Calculated properties

With r2SCAN, we obtain for a ruthenium substitutional on cobalt (Ru(Co)) in B2 CoSi (1/16 substitution) a maximum local spin moment of 1.005 μB.
Calculations on a (11-20) slab of ordered Ga0.25Al0.75N (space group P3m1, No. 156) (6.3 Å thick) with PBEsol (remark: doubtful: it includes the strain energy of another functional's geometry) yield a surface energy of 2.23 J/m^2.
With LDA, we obtain for neutral interstitial oxygen (O(i)) in MnSe (space group P-3m1, No. 164) (36-atom host supercell) (remark: doubtful) a M_tot per cell of 0.417 μB and a maximum local spin moment of 4.278 μB.
Calculations on a tin substitutional on aluminum (Sn(Al)) in LiAlS2 (space group P3m1, No. 156) (1/9 substitution) with PBEsol (remark: doubtful) yield a M_tot per cell of 0.500 μB and a maximum local spin moment of 0.089 μB.
With RPBE, we obtain for ordered LiTa0.5Nb0.5O3 (space group C2, No. 5) a theoretical VBM–CBM gap of 3.88 eV.
With LDA, we obtain for the (110) surface of Ge (space group I4/mmm) (12.2 Å film, hydrogen-capped) a slab thickness between the outermost non-H nuclei of 11.06 Å and a minimum interatomic distance excluding H atoms of 2.413 Å.
Calculations on w-BN (space group P63mc, No. 186) with LDA yield a theoretical VBM–CBM gap of 5.05 eV. In experiments on BN (h-BN, P63/mmc), the band gap is 6.1 eV.
With PBE, we obtain for an aluminum substitutional on germanium (Al(Ge)) (10-fold site) in MoGeSi (space group Pmn21, No. 31) (25% Al doping) a length of lattice vector a of 3.376 Å, a unit-cell edge length b of 6.252 Å, a lattice parameter c of 8.596 Å, a ⟨d⟩ from the doped site to its 10 NNs of 2.749 Å and a volume change per atom of -0.119 %.